First-principles data

DFT (PBEsol) run on V3In (space group Pm-3n, cubic) finished: ΔE_f = 0.13 eV per atom